Calculated properties

When Mo substituting for V in Cd2InVAs4 (I-4) (1 in 4) is calculated with PBEsol, the unit cell dimension a is 5.992 angstrom, the unit cell dimension c is 11.57 angstrom, the average distance from the dopant site to its 4 nearest neighbors is 2.383 angstrom and the volume change per atom is 0.622 %.